Simulation summary

| formula | space group | case | theory | remark | isotropic ⁷³Ge hyperfine constant [MHz] | ⁷³Ge axial hyperfine parameter b (defined by A∥ = a + 2b) [MHz] |
|---|---|---|---|---|---|---|
| diamond-cubic Ge | Fd-3m | Ga on Ge's site next to S on Ge's site, at the measured lattice, charge 0, spin 1/2, about C3v symmetry, nucleus: Ge with 3 Ge at 2.45 to 2.46 Å and 1 S at 2.48 Å, with the most spin, mean of 3 alike | DD-PBE0 on HSE06 geometries | the cell is far too small for this state; sensitive to the k-mesh; the isotropic part lacks core polarization | -42.9 | -3.95 |
| alpha-quartz GeO2 | #152 | Mg on the Ge site, charge +1, spin 3/2, about C2 symmetry, nucleus: Ge with 4 O at 1.72 to 1.82 Å, 1.82 Å from the atom with the most spin, mean of 2 alike | HSE | a lower, rearranged state exists; the ground state is unsure; the isotropic part lacks core polarization | 4.95 | 0.13 |